Computed values

[PBE] Zr3Si5C8 (P-4), +1.5% (100) biaxial strain: electron effective mass = 0.47 m_0